Simulation summary

tetragonal O3SrTi, Co-for-Ti substitution, q = 0, S = 1/2, approximately C1 symmetry
functional: PBEsol on HSE06 geometries
remark: some of the distortion may be the host's own
net spin on all the Co atoms: 0.73 electrons
net spin on all the O atoms: 0.28 electrons
net spin on all the Sr atoms: 0.01 electrons
net spin on all the Ti atoms: -0.02 electrons

c-Si, Co-Ga pair (Co_i–Ga_Si), defect charge 0, total spin 1, approximate point group C3v
functional: r²SCAN on HSE06 geometries
net spin on all the Co atoms: 1.64 electrons
net spin on all the Ga atoms: 0.07 electrons
net spin on all the Si atoms: 0.29 electrons